When antipolar orthorhombic (Pbca) HfO2 with Zr on 50% of the cation sites, with the dopants filling adjacent cation planes in turn, normal to the polar phase's b axis (stress-free, Hf16Zr16O64 cell) is calculated with DFT-PBEsol, the minimum pseudocubic lattice parameter is 5.007 angstrom, the intermediate axis length of the pseudocubic unit cell is 5.058 angstrom and the longest pseudocubic lattice constant is 5.233 angstrom.

When a free-standing 0.67 nm thick (111) film of Ir (iridium) (Fm-3m, cubic) (3 atomic planes, ordered array of 7.8 F adatoms per nm² on the upper surface, at 300 K, current flow in the [1-21] direction) is calculated with DFT (r2SCAN) (remark: not checked against measurements), the ballistic conductance per unit width G/W is 14.1 G₀/nm, the ballistic conductance per unit cross-sectional area is 1.63 ×10¹⁵ S/m², the ballistic conductance per area normalized to the bulk value is 0.821, the bulk-normalized conductivity (CRTA, same τ as bulk) is 0.654 and the ballistic conductance ratio G/G_clean (same crystallographic direction) is 0.798.

When CH2C(CH)O adsorbed on Ru(0001) is calculated with optB88-vdW//rev-vdW-DF2 (remark: the same calculation in rev-vdW-DF2 missed its lab check), the formation energy relative to CH₄(g), H₂O(g) and H₂(g) is 2.84 eV.

When gaseous WCl2(OH) (name: dichloro(hydroxo)tungsten) is calculated with r2SCAN-D4//ωB97X-D3(BJ) (remark: the doublet is spin-contaminated, so the true gap may differ much), the electronic energy difference E(doublet) − E(quartet) is 0.33 eV.